| crystal | symmetry | case | theory | workfunction [eV] | expt. |
|---|---|---|---|---|---|
| hcp Ni | P63/mmc | (0001) surface | r²SCAN | 4.9 | Ni (Fm-3m): work function 5.1 eV (measured in UHV) |